{"formula": "hydroxylated wurtzite ZnO(0001), with 5.6 bridging OH per nm²", "case": "surface Zn atom (bonded to 3 O, and to F of the adsorbate; 1.5 Å below the adsorbate-free surface's top heavy atom) beside the adsorbed product of the step O-H* + WF6 → O-WF5* + HF, coverage 0.92 per nm²", "xc": "r2SCAN ΔSCF on r2SCAN+rVV10 geometries", "remark": "its lab check passed, but had no case like this; the slab has an unscreened polarization field; the product may have lower forms", "final-state contribution to the Zn 2p3/2 core-level shift relative to the substrate peak [eV]": 0.22}